Simulation summary

Compound	Space group	System	Functional	Remark	Result	measured
Li<sub>4</sub>MoO<sub>5</sub>	P-1	ion: O, by: vacancy, directions: 1	r2SCAN+U (on a learned potential's structures, which DFT didn't relax again where its forces were small, with any size correction from that potential's own relaxations)	-	E<sub>m</sub>(V_O) along the lowest-barrier path 2.00 eV	-
MgRhIr<sub>2</sub>O<sub>8</sub> (010) surface	Immm	-	r2SCAN meta-GGA	-	surface formation energy 1.01 J m⁻²	-
rocksalt indium arsenide (110) surface	Fm-3m	-	r2SCAN meta-GGA	-	electron work function 4.51 eV	InAs (F-43m): work function = 4.9 eV (single crystal, (110) face, cleaved facet)
GeSi6C7	R3	-	HSE06 hybrid DFT	-	calculated electronic band gap 2.29 eV	-
Ti3P-type Nb3Si	P42/n	dilute Cu solute	r2SCAN meta-GGA	-	solution energy of Cu 0.45 eV; dissolution energy of copper at saturation 0.48 eV; change in crystal volume on incorporating a single copper impurity -0.8 Å3; heat of solution at saturation minus that from the element 0.03 eV	-
Sr(NO3)2	Pa-3	-	r2SCAN meta-GGA	-	⟨γ⟩_Wulff 0.26 J m⁻²; dominant facet family's share of the equilibrium crystal shape (ECS) area 69 %; flatness of the equilibrium crystal shape 1; Wulff shape elongation 1; sphericity of the Wulff shape 0.92; E<sub>form</sub> (5 nm NP) -1.143 eV atom⁻¹	-
Cs<sub>2</sub>Ba<sub>25</sub>Ti<sub>2</sub>O<sub>28</sub>	I4mm	-	r2SCAN+rVV10	the magnetic order is undecided	maximum atomic magnetic moment μ<sub>max</sub> 0.17 Bohr magnetons; magnetization 0.01 T; absolute DOS spin polarization at E<sub>F</sub> 3 %	-
Mo<sub>4</sub>Cr<sub>4</sub>Re<sub>4</sub>Si<sub>23</sub>	C2	-	r2SCAN meta-GGA	-	incompressibility 225 GPa	-
LiGeO<sub>2</sub>F	Pbca	-	r2SCAN+rVV10	-	mean atomic volume 9.0 Å³ per atom	-
PdPtAu	P4/nmm	-	r2SCAN meta-GGA	the magnetic order is undecided	maximum atomic magnetic moment μ<sub>max</sub> 0.46 Bohr magnetons; magnetization 0.17 T; absolute DOS spin polarization at E<sub>F</sub> 39 %; lowest energy among non-FM spin configurations, referenced to FM 0.0 meV per magnetic atom	-
MgBeSi<sub>2</sub>O<sub>3</sub>N<sub>2</sub>	P6<sub>3</sub>/mmc	-	r2SCAN meta-GGA	-	net magnetization 0.00 μ_B/atom	-
Cs2Zr7Ta2C6Bi4	R-3	-	r2SCAN meta-GGA	-	surface energy for the energetically favored orientation and termination 0.06 J m⁻²; WF of the most easily formed facet in its most stable termination 0.79 eV	-
Th4AgHg	I422	(312) surface	r2SCAN+rVV10	-	surface formation energy 1.40 J m⁻²	-
NbVO<sub>4</sub> (101) surface	Pbcn	-	r2SCAN meta-GGA	-	surface formation energy 1.07 J m⁻²	-
VRe<sub>3</sub>N<sub>2</sub>	P-6m2	-	r2SCAN meta-GGA	-	calculated electronic band gap 0.00 eV	-
FeCoSi	Pnma	-	r2SCAN meta-GGA	-	maximum atomic magnetic moment μ<sub>max</sub> 2.61 Bohr magnetons; magnetization 1.21 T; absolute DOS spin polarization at E<sub>F</sub> 46 %; lowest energy among non-FM spin configurations, referenced to FM 41 meV per magnetic atom	-